DFT results

bare tungsten(110) versus amorphous HfO2, OH coverage 6.7 nm⁻², initial uptake of MoO2Cl2 after the inhibitor (dimethylamino)trimethylsilane (100 Pa; a full layer wherever it stays), precursor at 10 Pa by transition-state theory on r2SCAN+rVV10 (no better than guessing on published processes) (remark: this method missed its lab check on sticking probabilities; first steps on ideal surfaces, not a film's selectivity; one patch of a glass that a learned potential made; this approach missed its lab check on selectivity; uptake on W(110) may be too high) => log10 of the uptake rate on W(110) over that on HfO2 (250 °C) 2.0